SrLaPd4As4 in C2/m was studied in PET-OMat-S (machine-learned potential) (remark: without LO-TO splitting), where its top zone-centre optical mode equals 214 cm⁻¹.
LiFeSSe in P3m1 was studied in DFT (LDA) (remark: without LO-TO splitting), where its top zone-centre optical mode equals 459 cm⁻¹.
Within PET-OMAD-S (machine-learned potential), Ti₂NP in R3̄m (remark: without LO-TO splitting) is found to have a top zone-centre optical mode of 548 cm⁻¹.
Within MACE-MPA-0 (machine-learned potential), PtCu4 in R-3m (remark: without LO-TO splitting) is found to have a top zone-centre optical mode of 236 cm⁻¹.
Within DFT-PBE, In₂GaTe₃ in Immm (remark: without LO-TO splitting) is found to have a top zone-centre optical mode of 107 cm⁻¹.
GaAlNP in R3m was studied in DFT-PBE (remark: without LO-TO splitting), where its top zone-centre optical mode equals 652 cm⁻¹.
Within PET-MAD-S 1.6+D3(BJ) (machine-learned potential), BeHg₂Zn₂Te₅ in R3m (remark: without LO-TO splitting) is found to have a top zone-centre optical mode of 468 cm⁻¹.
Within MACE-MPA-0 (machine-learned potential), LiPbOI in C2/m (remark: without LO-TO splitting) is found to have a top zone-centre optical mode of 539 cm⁻¹.